Simulation summary

crystal	symmetry	system	functional	lowest optical phonon at the zone centre (negative if imaginary) [cm⁻¹]
ZnHg₂SSe₂	Imm2, #44	lattice parameters set to Cd₂ZnSSe₂ values	MACE-MPA-0 (machine-learned potential)	25.81
GaZnAu₂Mg	P3m1, #156	-	HSE06	62.56
Ag₂Y₂Te	P6̄m2, #187	-	r2SCAN	48.16
Sc4Zn3CuSn4	Imm2	-	r2SCAN	-78.33